Calculated properties

1. SrIrO4 (space group Pbcm, No. 57), (102) face, O-terminated, with O and O beneath: r²SCAN moment within spheres of topmost atoms (O) 0.30 μB, moment within spheres of topmost atoms (Ir) 0.38 μB
2. GaMoF6 (space group R-3), (10-14) surface, ending in F over F and GaMoF2: r²SCAN+U moment within spheres of topmost atoms (Mo) 1.53 μB
3. Ba2FeO3F (space group P4/nmm, No. 129), (102) face, terminated by a half-occupied layer of O, with Fe, a half-occupied layer of Ba, O, a half-occupied layer of O and F beneath: r²SCAN+U moment within spheres of topmost atoms (Fe) 3.63 μB
4. UTeS (space group Pnma, No. 62), (001) face, Te-terminated, with U beneath: r²SCAN moment within spheres of topmost atoms (U) 1.80 μB
5. perovskite SrOsO3 (space group Pnma, No. 62), (001) face, terminated by 2 O, with O beneath: r²SCAN moment within spheres of topmost atoms (Os) 0.50 μB
6. BaY2NiO5 (space group Immm, No. 71), (010) face, terminated by 2 O, with BaY2NiO beneath: r²SCAN+U moment within spheres of topmost atoms (Ni) 1.57 μB
7. Ba2GdCl7 (space group P21/c), (001) surface, ending in Cl over Ba, Cl and Cl: r²SCAN+rVV10 moment within spheres of topmost atoms (Gd) 6.95 μB
8. Na2MnP2O7 (space group P-1, No. 2), (01-1) face, NaO-terminated, with O beneath: r²SCAN+U moment within spheres of topmost atoms (Mn) 4.18 μB
9. CoC8O4F4·4H2O (space group P-1), (1-10) surface, ending in H over OH, half a plane of O, H and F: r²SCAN+U+rVV10 moment within spheres of topmost atoms (Co) 2.64 μB
10. Sc5In2Te2 (space group Cmce, No. 64), (001) face, terminated by 2 Sc, with In beneath: r²SCAN moment within spheres of topmost atoms (Sc) 0.42 μB
11. UPd2Ga (space group Pnma, No. 62), (100) face, U-terminated, with Ga beneath: r²SCAN moment within spheres of topmost atoms (U) 2.68 μB
12. YbFe2Ge2 (space group I4/mmm, No. 139), (103) face, Fe-terminated, with Ge beneath: r²SCAN moment within spheres of topmost atoms (Fe) 2.72 μB